CaFe2PAs (I4mm)
functional: PET-OMat-S (machine-learned potential)
ΔHf: -0.69 eV atom⁻¹

ordered AlP0.5Sb0.5 (R3m, No. 160)
functional: DFT-LDA
remark: doubtful: it includes the strain energy of another functional's geometry
ΔHf: -0.30 eV atom⁻¹